First-principles data

amorphous HfO2 surface with F at an areal density of 6.7 atoms/nm², surface Hf atom (bonded to 5 O and F; 3.2 Å below the surface's top heavy atom; one of 2 alike) by r²SCAN+rVV10 (remark: one small patch, and a learned potential made the glass; the surface is metastable, as it has a lower form) -> shortest bond length Hf-O 2.01 Å, longest bond length Hf-O 2.20 Å, bond length Hf-F 2.09 Å